First-principles data

r2SCAN predicts that Hf substituting for V in V2AlC MAX phase (P63/mmc) (1 in 16) has a DOS within ~0.4 eV of E_F of 0.524 states/eV per atom. PBEsol predicts that a neutral Ca_La center in BaCaLa (P4/nmm) (24-atom host supercell) has a DOS within ~0.4 eV of E_F of 1.529 states/eV per atom. r²SCAN+D3(BJ) predicts that a sheet of Hf2VS4Te2 (C2/m) (2 layers) (remark: doubtful) has a DOS within ~0.2 eV of E_F of 0.276 states/eV per atom. r²SCAN+D3(BJ)-ATM gives Ta2VO6 (P42/mnm) (remark: not the ground state) a largest atomic spin magnetic moment of 2.215 μB. r2SCAN predicts that the (110) surface of FeCo2Pt3Ni2 (P4mm) (5.7 Å film) has an average distance from each atom to its closest neighbor of 2.506 angstrom, a z_max − z_min of the slab's atomic positions of 4.074 angstrom and a shortest interatomic distance of 2.324 angstrom. r²SCAN+SOC predicts that Ru substituting for Ir in MoIr2Al (P4/mmm) (1 in 16) has a DOS within ~0.4 eV of E_F of 0.322 states/eV per atom. r2SCAN predicts that a Ga_Mg center in karrooite (MgO5Ti2) (Cmcm) (site fraction 1/6) has a M_tot per cell of 1 μB and a largest atomic spin magnetic moment of 0.089 μB. HSE06 gives the (100) face of ordered Mg0.4Zn0.6Se (I-4m2) (6.1-Å-thick slab) an EA of 3.38 eV. PBEsol predicts that the (100) face of AgBa2O6Sb (I4/m) (11.2-Å-thick slab) has a calculated direct gap E_g,dir of 0.170 eV. TM gives Hf2ZrSnS8 (Pm) a reciprocal of the direction-averaged inverse hole effective mass of 0.871 mₑ. r2SCAN predicts that Au5Ta (P4/mmm) has a lattice parameter a of 2.934 angstrom, a c of 12.18 angstrom, a volumetric mass density of 18.46 g/cm^3, an average distance from each atom to its closest neighbor of 2.882 angstrom and a shortest interatomic distance of 2.848 angstrom. SOGGA predicts that Ga2Hf5O2Zr (Amm2) has a DOS within ~0.4 eV of E_F of 0.513 states/eV per atom and a formation energy referenced to the Cmcm phases of Zr3GaO and Hf3GaO of 2.288 meV atom⁻¹. rVV10 predicts that a neutral S_Br center in AlBrS (C2/m) (36-atom host supercell) has a calculated largest energy gap near the Fermi level of 2.858 eV and a calculated electronic gap between occupied and empty levels of 0.000 eV. HSE06 gives an As_P center (site 2 of 2) in LiO7P2Ti (P21) (site fraction 1/8) a calculated electronic gap between occupied and empty levels of 2.074 eV, a M_tot per cell of 2 μB and a largest atomic spin magnetic moment of 0.767 μB. r2SCAN gives the (100) face of Ge2Ta2Ti (P4/mbm) (13.4-Å-thick slab) a specific surface energy of 2.52 J/m2. PBEsol gives the (110) surface of Mn2RuSn (F-43m) (6.4 Å film) a specific surface energy of 2.02 J/m2. HSE06 gives Br3CsK2 (P-3m1) a lattice parameter a of 4.860 angstrom and a c of 12.01 angstrom. r2SCAN gives a Zr_Ti center in CuMoTi (P4/nmm) (site fraction 1/8) a DOS within ~0.4 eV of E_F of 0.528 states/eV per atom. PBEsol predicts that the (010) face of GeSi3VW (Amm2) (4.5-Å-thick slab) has a specific surface energy of 2.13 J/m2. r2SCAN predicts that a Te_Cl center in ClCsO3 (R3m) (site fraction 1/7) has a M_tot per cell of 1 μB and a largest atomic spin magnetic moment of 0.204 μB. r2SCAN predicts that Pb substituting for Al in In3AlPAs3 (Pm) (1 in 4) (remark: doubtful) has a substitution energy of 1.68 eV. PBEsol gives GdO12Sc4Y3 (Pm) a mean bond length at the Gd site for 8-fold coordination of 2.493 angstrom and a mean bond length at the Y site for 8-fold coordination of 2.470 angstrom. HSE06 predicts that a neutral Al_i center in Al8As5PSb2 (Pm) (48-atom host supercell) (remark: doubtful) has a M_tot per cell of 0.250 μB and a largest atomic spin magnetic moment of 0.008 μB. MACE-MPA-0 (machine-learned potential) predicts that MnNi3Zn2 (P-3m1) has an average volume per atom of 12.2 Å3/atom. PBEsol predicts that CoFe2Ni4 (I4/mmm) has a min. optical phonon freq. at Γ (imag. as negative) of 99.62 cm⁻¹. PBEsol predicts that AgCo3Cu3 (I4mm) has a DOS within ~0.4 eV of E_F of 0.810 states/eV per atom, a spin polarization ratio near the Fermi energy of -58.46 % and a largest atomic spin magnetic moment of 1.665 μB. r2SCAN predicts that Cl5Cs2In (I4mm) has a VRH shear modulus G of 4.85 GPa, a Hill-averaged Young's modulus of 12.71 GPa, an elastic constant C11 of 15.89 GPa, an elastic constant C12 of 7.38 GPa, an elastic constant C13 of 9.52 GPa and an elastic constant C33 of 16.42 GPa. r2SCAN gives a neutral Sn vacancy (site 2 of 2) in a sheet of HfNbSn2S8 (36-atom cell) a vertical distance between the top and bottom atoms of 3.372 angstrom, a mean outward relaxation of the nearest neighbours around the defect of 0.142 angstrom and a largest displacement magnitude among host-lattice atoms of 0.470 angstrom. MACE-MPA-0 (machine-learned potential) gives a neutral Te vacancy (site 1 of 4) in MgCd2SeTe2 (P3m1) (36-atom cell, from the pure elements) a formation enthalpy of 3.17 eV. HSE06 gives the (100) face of ordered MgS0.2Te0.8 (I-4m2) (9.0-Å-thick slab) (remark: doubtful: the cells may differ in a second way, such as a distortion that only some of them made, so their differences needn't come from the stated change) a calculated bandgap energy of 3.22 eV. r2SCAN predicts that Mo2Si4TaTi (Pmm2) has a DOS within ~0.4 eV of E_F of 0.439 states/eV per atom. PBEsol predicts that Ga2In3Se2Te3 (I4/mmm) (remark: without LO-TO splitting) has a highest phonon wavenumber at q = 0 (without LO–TO splitting) of 143 cm⁻¹.